First-principles data

Ta20W4AsS3 [P4mm] by DFT-r2SCAN -> average volume per atom 17.5 A^3/atom